monoclinic Ba2TeO5 (C2/c, #15)
functional: r2SCAN
pressure coefficient of the band gap dE_g/dP: 65.2 meV/GPa
computed derivative of the band gap with respect to ln V: -5.98 eV
computed direct-gap volume deformation potential a_V: -5.98 eV
bulk modulus of elasticity: 91.8 GPa

cubic CsPbF3 (Pm-3m)
functional: r2SCAN
pressure coefficient of the band gap dE_g/dP: -99.7 meV/GPa
computed derivative of the band gap with respect to ln V: 4.58 eV
computed direct-gap volume deformation potential a_V: 4.58 eV
bulk modulus of elasticity: 45.9 GPa

C9H25NOPbSi2 (P-1)
functional: r2SCAN+rVV10
pressure coefficient of the band gap dE_g/dP: 45.2 meV/GPa
computed derivative of the band gap with respect to ln V: -0.38 eV
computed direct-gap volume deformation potential a_V: -0.35 eV
bulk modulus of elasticity: 8.4 GPa

cubic PdLaSb (F-43m, #216)
functional: r2SCAN+rVV10
pressure coefficient of the band gap dE_g/dP: 2.0 meV/GPa
computed derivative of the band gap with respect to ln V: -0.18 eV
computed direct-gap volume deformation potential a_V: -0.55 eV
bulk modulus of elasticity: 86.4 GPa

monoclinic In2Cs8O7 (P21/c, #14)
functional: r2SCAN+rVV10
pressure coefficient of the band gap dE_g/dP: 122 meV/GPa
computed derivative of the band gap with respect to ln V: -4.20 eV
computed direct-gap volume deformation potential a_V: -4.50 eV
bulk modulus of elasticity: 34.4 GPa

monoclinic C18H12Br2 (P21/c, #14)
functional: r2SCAN+rVV10
pressure coefficient of the band gap dE_g/dP: -133 meV/GPa
computed derivative of the band gap with respect to ln V: 1.77 eV
computed direct-gap volume deformation potential a_V: 1.74 eV
bulk modulus of elasticity: 13.3 GPa

Rb2NaHoF6 (Fm-3m)
functional: r2SCAN
remark: 4f levels left out
pressure coefficient of the band gap dE_g/dP: 123 meV/GPa
computed derivative of the band gap with respect to ln V: -5.12 eV
computed direct-gap volume deformation potential a_V: -5.12 eV
bulk modulus of elasticity: 41.7 GPa

monoclinic Sn2BaF6 (C2/c, #15)
functional: r2SCAN
pressure coefficient of the band gap dE_g/dP: -64.9 meV/GPa
computed derivative of the band gap with respect to ln V: 1.54 eV
computed direct-gap volume deformation potential a_V: 0.26 eV
bulk modulus of elasticity: 23.8 GPa

monoclinic Ag5SbO5 (C2/m, #12)
functional: r2SCAN
pressure coefficient of the band gap dE_g/dP: -13.0 meV/GPa
computed derivative of the band gap with respect to ln V: 1.09 eV
computed direct-gap volume deformation potential a_V: 2.08 eV
bulk modulus of elasticity: 84.3 GPa

orthorhombic CsNbO9S2 (Pnma, #62)
functional: r2SCAN
pressure coefficient of the band gap dE_g/dP: -2.5 meV/GPa
computed derivative of the band gap with respect to ln V: 0.04 eV
computed direct-gap volume deformation potential a_V: 0.05 eV
bulk modulus of elasticity: 17.4 GPa

triclinic C7H8N2O4S (P-1, #2)
functional: r2SCAN+rVV10
pressure coefficient of the band gap dE_g/dP: -115 meV/GPa
computed derivative of the band gap with respect to ln V: 1.58 eV
computed direct-gap volume deformation potential a_V: 1.47 eV
bulk modulus of elasticity: 13.8 GPa

monoclinic SrSnP2O8 (C2/m, #12)
functional: r2SCAN
pressure coefficient of the band gap dE_g/dP: 74.5 meV/GPa
computed derivative of the band gap with respect to ln V: -4.77 eV
computed direct-gap volume deformation potential a_V: -4.39 eV
bulk modulus of elasticity: 64.0 GPa